First-principles data

DFT (r2SCAN) gives Ga2Ge2O7 (C2/m) a stiffness coefficient c44 of 72.4 GPa, a stiffness coefficient c55 of 59.4 GPa, a stiffness coefficient c66 of 62.5 GPa, a stiffness coefficient c15 of 42.4 GPa, a stiffness coefficient c25 of -4.4 GPa and a stiffness coefficient c35 of -21.6 GPa. DFT (r2SCAN) gives Zr3NiPd3As4 (Pm) a stiffness coefficient c44 of 61.6 GPa, a stiffness coefficient c55 of 41.2 GPa, a stiffness coefficient c66 of 69.3 GPa, a stiffness coefficient c15 of 2.2 GPa, a stiffness coefficient c25 of 3.7 GPa and a stiffness coefficient c35 of 3.7 GPa. DFT (r2SCAN) predicts that La2NiGaSe5 (Cmc21) has a stiffness coefficient c44 of 19.2 GPa, a stiffness coefficient c55 of 32.0 GPa and a stiffness coefficient c66 of 37.7 GPa. DFT (r2SCAN) predicts that Sc5Te2 (Cmcm) has a stiffness coefficient c11 of 90.4 GPa, a stiffness coefficient c12 of 47.5 GPa, a stiffness coefficient c13 of 64.4 GPa, a stiffness coefficient c22 of 140 GPa, a stiffness coefficient c23 of 44.1 GPa and a stiffness coefficient c33 of 91.3 GPa. DFT (r2SCAN) predicts that Ho2Ru2O7 (Fd-3m) has a stiffness coefficient c11 of 352 GPa, a stiffness coefficient c12 of 146 GPa and a stiffness coefficient c44 of 96.4 GPa. DFT (r2SCAN) predicts that La4Ga2O9 cuspidine has a stiffness coefficient c44 of 51.6 GPa, a stiffness coefficient c55 of 46.7 GPa, a stiffness coefficient c66 of 51.5 GPa, a stiffness coefficient c15 of 4.1 GPa, a stiffness coefficient c25 of -1.3 GPa and a stiffness coefficient c35 of 2.8 GPa. DFT (r2SCAN) gives YPtGa5 (P4/mmm) a stiffness coefficient c11 of 173 GPa, a stiffness coefficient c12 of 37.6 GPa, a stiffness coefficient c13 of 62.9 GPa, a stiffness coefficient c33 of 166 GPa, a stiffness coefficient c44 of 35.1 GPa and a stiffness coefficient c66 of 35.3 GPa. DFT (r2SCAN) predicts that SrIrSiN (P4/nmm) has a stiffness coefficient c11 of 201 GPa, a stiffness coefficient c12 of 102 GPa, a stiffness coefficient c13 of 87.0 GPa, a stiffness coefficient c33 of 237 GPa, a stiffness coefficient c44 of 66.1 GPa and a stiffness coefficient c66 of 98.9 GPa.